3R-LaCuO2 by r2SCAN0 → calculated band-gap energy 4.82 eV
Pb2ZnWO6 [I4/m], at 6 GPa by MGGAC → calculated band-gap energy 2.55 eV